Calculated properties

Task: estimate the r²SCAN+rVV10 result for Hg2Cd5Zn2Te3Se6 in C2.
Answer: density 6.25 g/cm³, energy above competing phases 32 meV/atom and cohesive energy 2.52 eV/atom